{"compound": "PF2 on the Ni/Si-terminated NiSi(010) surface (b < a < c setting)", "method": "rev-vdW-DF2", "smallest bond length between P of the adsorbate and Ni of the surface [Å]": 2.18, "smallest bond length between P of the adsorbate and Si of the surface [Å]": 2.33, "largest F-P bond length inside the adsorbate [Å]": 1.62}